Computed values

compound & method & remark & activation energy for diffusion along [11$\bar{6}$] (including any defect formation energy) [eV] & activation energy in the easiest direction minus the bulk value [eV] \\
\hline
Al self-diffusion along the Σ19 (331)[1-10] symmetric tilt grain boundary in fcc Al & PBEsol & the same calculation in r2SCAN missed its lab check; may depend on the cell's width & 0.93 & -0.73 \\